Task: estimate the MACE-MPA-0 (machine-learned potential) result for ordered Si0.5Ge0.25Sn0.25 (space group P3m1).
Answer: atomic volume 25 Å3/atom

Task: estimate the PBE result for Zr2CAl MAX phase (space group P63/mmc).
Answer: atomic volume 17 Å3/atom

Q: What does MACE-MPA-0 (machine-learned potential) give for STe2V2 (space group P3m1)?
A: The atomic volume is 24 Å3/atom.

Q: What does SevenNet-l3i5 (machine-learned potential) give for AlGeHf3Zr3 (space group R-3)?
A: The atomic volume is 20 Å3/atom.